r²SCAN gives cubic GaAs (F4̄3m, #216) (sheared along [11̄0] on (110), cell otherwise free to relax) a ρv² of the slowest elastic wave under 31.5% shear strain of 5.0 GPa.
r²SCAN gives orthorhombic TiSi₂ (Fddd, #70) (C54 structure, axes b < a < c, in compression along [001], other stresses relaxed) (remark: past the first instability in r2SCAN) a lowest elastic wave modulus when strained 16% in compression of -30.6 GPa.
r²SCAN predicts that hexagonal Ru (P6₃/mmc, #194) (under [0001] uniaxial tensile stress) (remark: past the first instability in r2SCAN) has a minimum eigenvalue of the acoustic tensor at 7.5% tensile strain of 121.8 GPa, a minimum eigenvalue of the acoustic tensor at 10% tensile strain of 98.3 GPa and a minimum eigenvalue of the acoustic tensor at 15% tensile strain of 36.6 GPa.
r²SCAN predicts that cubic TiN (Fm3̄m, #225) ([100] tensile test at a constant confining pressure of 4 GPa, other stresses relaxed, stress and strain measured from the hydrostatically compressed state) (remark: past the first instability in r2SCAN) has a minimum eigenvalue of the acoustic tensor at 10% tensile strain of 91.2 GPa and a minimum eigenvalue of the acoustic tensor at 12.5% tensile strain of 44.6 GPa.
r²SCAN predicts that cubic Rh (Fm3̄m, #225) ((111)[112̄] shear test under a steady hydrostatic tensile preload of 2 GPa, otherwise free to deform, stress and strain zeroed after preloading) has a ρv² of the slowest elastic wave under 12.2% shear strain of 27.4 GPa.
r²SCAN predicts that rhombohedral LiTaO₃ (R3c, #161) (structure type LiNbO₃, equal biaxial tensile strain parallel to (101̄0), stress-free along the normal) has a minimum acoustic tensor eigenvalue ρv² under 4% biaxial strain of 32.2 GPa.
r²SCAN predicts that cubic Pt (Fm3̄m, #225) (sheared along [112̄] on (111), cell otherwise free to relax) (remark: a lower, probably false magnetic state was set aside; run without spin, though a magnetic state lies lower at the highest stress) has a ρv² of the slowest elastic wave under 4.4% shear strain of 5.5 GPa.
r²SCAN predicts that cubic Mo (Im3̄m, #229) (isotropic in-plane tensile strain, (110) orientation, out-of-plane lattice spacing optimized) has a minimum acoustic tensor eigenvalue ρv² under 8% biaxial strain of 31.1 GPa.
r²SCAN gives NiSi (Pnma) (MnP-type structure, axes b < a < c, in biaxial tension in (001), equal strains in the plane, free along its normal) a minimum acoustic tensor eigenvalue ρv² under 9% biaxial strain of 12.6 GPa.
r²SCAN predicts that cubic CoSi₂ (Fm3̄m, #225) (fluorite lattice, pulled along [110], free to deform laterally and in shear) has a minimum eigenvalue of the acoustic tensor at 10% tensile strain of 20.6 GPa and a minimum eigenvalue of the acoustic tensor at 12.5% tensile strain of 13.9 GPa.
r²SCAN predicts that cubic Si (Fd3̄m, #227) (under [111] uniaxial tensile stress) has a minimum eigenvalue of the acoustic tensor at 15% tensile strain of 36.0 GPa.
r²SCAN gives cubic NiAl (Pm3̄m, #221) (under [100] uniaxial tensile stress) a minimum eigenvalue of the acoustic tensor at 35% tensile strain of 10.1 GPa and a minimum eigenvalue of the acoustic tensor at 37.5% tensile strain of 1.3 GPa.
r²SCAN predicts that hexagonal AlN (P6₃mc, #186) (wurtzite, (0001)[11̄00] shear, all other stress components relaxed) has a ρv² of the slowest elastic wave under 24.5% shear strain of 27.8 GPa.
r²SCAN gives cubic W (Im3̄m, #229) (sheared along [11̄0] on (110), cell otherwise free to relax) a ρv² of the slowest elastic wave under 14% shear strain of 47.8 GPa.
r²SCAN gives cubic Ta (Im3̄m, #229) (under uniaxial compression along [110], all other stress components relaxed) a lowest elastic wave modulus when strained 10% in compression of 14.8 GPa.
r²SCAN predicts that cubic InP (F4̄3m, #216) (under [111] uniaxial tensile stress) has a minimum eigenvalue of the acoustic tensor at 15% tensile strain of 13.8 GPa.
r²SCAN gives cubic RuSi (Pm3̄m, #221) (under [110] uniaxial tensile stress) a minimum eigenvalue of the acoustic tensor at 5% tensile strain of 66.0 GPa.
r²SCAN gives cubic Ir (Fm3̄m, #225) ([100] tensile test at a constant confining pressure of 8 GPa, other stresses relaxed, stress and strain measured from the hydrostatically compressed state) a minimum eigenvalue of the acoustic tensor at 7.5% tensile strain of 160.1 GPa and a minimum eigenvalue of the acoustic tensor at 10% tensile strain of 141.7 GPa.
r²SCAN gives cubic RuAl (Pm3̄m, #221) (under [221] uniaxial tensile stress) (remark: run without spin, though a magnetic state lies lower at the highest stress) a minimum eigenvalue of the acoustic tensor at 10% tensile strain of 57.8 GPa and a minimum eigenvalue of the acoustic tensor at 12.5% tensile strain of 42.1 GPa.
r²SCAN gives cubic C (Fd3̄m, #227) ([100] tensile test at a constant confining pressure of 8 GPa, other stresses relaxed, stress and strain measured from the hydrostatically compressed state) a minimum eigenvalue of the acoustic tensor at 32.5% tensile strain of -1.2 GPa.
r²SCAN predicts that TaN (P-6m2) (WC-type structure, under a constant hydrostatic pressure of 8 GPa, in shear on (0001) along [1-100], other stresses relaxed, stress and strain counted from the hydrostatic state) has a ρv² of the slowest elastic wave under 14% shear strain of 72.8 GPa.
r²SCAN gives hexagonal Si₃N₄ (P6₃/m, #176) (β-Si₃N₄ type, strained along the (112̄0) normal, no transverse cell relaxation) a minimum eigenvalue of the acoustic tensor at 18% tensile strain of 66.7 GPa.
r²SCAN predicts that Ag (Fm-3m) (in shear on (111) along [11-2], other stresses relaxed) has a ρv² of the slowest elastic wave under 12.2% shear strain of 3.3 GPa.